Computed values

Crystal; Space group; System; experimental value; Functional; Result
OsSbSe; P21/c; +1.6% biaxial strain in the (001) plane; unstrained OsSbSe (arsenopyrite type, P21/c): density = 10.89 g/cm³ (298 K, X-ray density); PBEsol; "a-axis length 6.471 Å; unit cell dimension b 6.395 Å; unit-cell parameter c 6.384 Å; D_calc 10.73 g/cm³; mean nearest-neighbour (NN) spacing 2.523 Å; shortest center-to-vertex distance in the Se coordination polyhedron 2.461 Å"
AlB3N4; #187; 4 GPa; -; rev-vdW-DF2; "a-axis length 2.625 Å; unit-cell parameter c 23.78 Å; D_calc 2.702 g/cm³; mean nearest-neighbour (NN) spacing 1.557 Å; shortest center-to-vertex distance in the B coordination polyhedron 1.516 Å; d_max from B to its first coordination shell 1.516 Å"